Computed values

IrCdAsO6 [P-31c, No. 163] | r2SCAN | electrons per atom (filled shells, As 4p) 1.1 | band centre from the Fermi level (filled shells, As 4p) -6.83 eV | electrons per atom (filled shells, O 2p) 4.9 | band centre from the Fermi level (filled shells, O 2p) -4.30 eV